Simulation summary

1. CuGeAsS(11-20) slab (R3m, rhombohedral), 7.6 Å slab: HSE06 theoretical VBM–CBM gap 1.07 eV
2. In₄PtSr (Cmcm, orthorhombic): HSE06 theoretical VBM–CBM gap 0.00 eV